MgZnO2 (Pmc2₁) with 12.5% W substitution for Mg (2.6×10²¹ cm⁻³), long-range-ordered alloy, regularly spaced neutral dopants, constrained to the pristine r2SCAN cell, no SO coupling by HSE06 on r2SCAN geometries (remark: not checked against measurements; the host is distorted throughout the cell) => calculated band center of the majority-spin W d states within the gap relative to E_VBM 2.60 eV, calculated bottom edge of the W d level (majority spin) in the gap relative to the VBM 2.08 eV, calculated E_top(W d, majority spin, in gap) − E_VBM 2.84 eV, occupation of the W d level in the gap, majority spin 100 %, share on W of the majority-spin W d level in the gap 64 %